DFT results

Formula	System	Functional	Remark	Result
a-In-Ga-O (cation ratio In:Ga = 1:1)	In atom (bonded to 5 O at 2.02 to 2.30 Å), sample 3, generated by quenching, no defect introduced	r²SCAN	such values missed their lab check, which had only other elements; a learned potential made the glass; the sign means little, as η is near 1	¹¹⁵In quadrupolar coupling constant C_Q -188 MHz; electric-field-gradient (EFG) asymmetry η 0.90
amorphous phase of InGaZnO4 (270 K/ps quench)	In atom (bonded to 6 O at 2.10 to 2.30 Å), sample 3, generated by quenching, no defect introduced	LAK on r2SCAN geometries	such values missed their lab check, which had only other elements; a learned potential made the glass	¹¹⁵In quadrupolar coupling constant C_Q -93 MHz
glassy In2O3	In atom (bonded to 5 O; 2.47 Å from the defect) at an O vacancy holding one H (charge +1; as H on metal; the missing O was bonded to 3 In; nearest metals In at 2.0 Å, In at 2.2 Å, In at 2.5 Å, In at 3.2 Å and In at 3.7 Å)	LAK on r2SCAN geometries	such values missed their lab check, which had only other elements; a learned potential made the glass	¹¹⁵In quadrupolar coupling constant C_Q 377 MHz
amorphous 4:2:3 indium-gallium-zinc oxide	In atom (bonded to 5 O at 2.08 to 2.24 Å), sample 3, generated by quenching, no defect introduced	HSE06 on r2SCAN geometries	such values missed their lab check, which had only other elements; a learned potential made the glass	¹¹⁵In quadrupolar coupling constant C_Q 343 MHz
amorphous 10:1:1 indium-gallium-zinc oxide	In atom (bonded to 5 O; 2.62 Å from the defect) at interstitial H (charge +1; as a hydroxyl; nearest metals In at 2.6 Å, In at 2.6 Å, In at 3.0 Å, In at 3.1 Å and In at 3.2 Å)	HSE06 on r2SCAN geometries	such values missed their lab check, which had only other elements; a learned potential made the glass; includes a lasting rearrangement of the glass	¹¹⁵In quadrupolar coupling constant C_Q 213 MHz
amorphous 3:1:1 indium-gallium-zinc oxide	In atom (bonded to 5 O and 1 H; to 6 O without the defect; 2.32 Å from the defect) at an O vacancy holding one H (charge -1; as H on metal; the missing O was bonded to 3 In and 1 Ga; nearest metals Ga at 1.7 Å, In at 2.4 Å, In at 2.6 Å, In at 2.9 Å and In at 3.4 Å)	HSE06 on r2SCAN geometries	such values missed their lab check, which had only other elements; a learned potential made the glass; it may ionize in a larger cell; metals trap two of the electrons, and in HSE06 such forms are almost never as stable as charge +1; includes a lasting rearrangement of the glass	¹¹⁵In quadrupolar coupling constant C_Q -258 MHz
a-In-Zn-O (cation ratio In:Zn = 1:1)	In atom (bonded to 6 O; 2.76 Å from the defect) at interstitial H (charge -1; as H on metal; nearest metals Zn at 1.7 Å, In at 1.8 Å, Zn at 2.5 Å, In at 2.8 Å and Zn at 3.3 Å)	LAK on r2SCAN geometries	such values missed their lab check, which had only other elements; a learned potential made the glass; usually not the lowest form at this charge	¹¹⁵In quadrupolar coupling constant C_Q 160 MHz
amorphous In-Ga-Zn oxide (In:Ga:Zn = 2:2:1)	In atom (bonded to 6 O at 2.00 to 2.44 Å), defect-free, quenched sample 1	r2SCAN with semicore states	such values missed their lab check, which had only other elements; a learned potential made the glass	¹¹⁵In quadrupolar coupling constant C_Q 234 MHz
amorphous In-Ga-Zn oxide (In:Ga:Zn = 2:1:2)	In atom (bonded to 5 O; to 6 O without the defect; 3.62 Å from the defect) at an O vacancy holding one H (charge -1; as H on metal; the missing O was bonded to 2 In and 2 Zn; nearest metals In at 2.2 Å, In at 2.2 Å, Zn at 2.5 Å, Zn at 2.9 Å and Zn at 3.0 Å)	HSE06 on r2SCAN geometries	such values missed their lab check, which had only other elements; a learned potential made the glass; it may ionize in a larger cell; metals trap two of the electrons, and in HSE06 such forms are almost never as stable as charge +1; includes a lasting rearrangement of the glass; the sign means little, as η is near 1	¹¹⁵In quadrupolar coupling constant C_Q 324 MHz
amorphous 4:1:1 indium-gallium-zinc oxide	In atom (bonded to 6 O; 2.85 Å from the defect) at interstitial H (charge -1; as a hydroxyl; nearest metals In at 2.4 Å, Zn at 2.5 Å, In at 2.5 Å, In at 2.8 Å and In at 2.9 Å)	LAK on r2SCAN geometries	such values missed their lab check, which had only other elements; a learned potential made the glass; metals trap two of the electrons, and in HSE06 such forms are almost never as stable as charge +1; includes a lasting rearrangement of the glass	¹¹⁵In quadrupolar coupling constant C_Q -254 MHz
amorphous In-Ga-Zn oxide (In:Ga:Zn = 3:1:2)	In atom (bonded to 5 O at 2.02 to 2.31 Å), defect-free, quenched sample 3	r²SCAN	such values missed their lab check, which had only other elements; a learned potential made the glass	¹¹⁵In quadrupolar coupling constant C_Q -130 MHz; electric-field-gradient (EFG) asymmetry η 0.76
amorphous In-Ga oxide (In:Ga = 3:1)	In atom (bonded to 5 O; to 6 O without the defect; 2.22 Å from the defect) at an O vacancy (charge +2; the missing O was bonded to 4 In; nearest metals In at 2.0 Å, In at 2.2 Å, In at 2.3 Å, In at 3.0 Å and Ga at 3.2 Å)	LAK on r2SCAN geometries	such values missed their lab check, which had only other elements; a learned potential made the glass	¹¹⁵In quadrupolar coupling constant C_Q -137 MHz
amorphous 2:1:1 indium-gallium-zinc oxide	In atom (bonded to 5 O at 2.05 to 2.21 Å), sample 3, generated by quenching, no defect introduced	LAK on r2SCAN geometries	such values missed their lab check, which had only other elements; a learned potential made the glass	¹¹⁵In quadrupolar coupling constant C_Q 290 MHz
amorphous 5:1:3 indium-gallium-zinc oxide	In atom (bonded to 5 O; 2.81 Å from the defect) at interstitial H (charge -1; as a hydroxyl; nearest metals Ga at 2.4 Å, Ga at 2.6 Å, Zn at 2.6 Å, In at 2.7 Å and In at 2.8 Å)	LAK on r2SCAN geometries	such values missed their lab check, which had only other elements; a learned potential made the glass; it may ionize in a larger cell; metals trap two of the electrons, and in HSE06 such forms are almost never as stable as charge +1; includes a lasting rearrangement of the glass	¹¹⁵In quadrupolar coupling constant C_Q -132 MHz
a-In-Zn-O (cation ratio In:Zn = 5:1)	In atom (bonded to 5 O at 2.05 to 2.19 Å), sample 2, generated by quenching, no defect introduced	r2SCAN with semicore states	such values missed their lab check, which had only other elements; a learned potential made the glass	¹¹⁵In quadrupolar coupling constant C_Q -206 MHz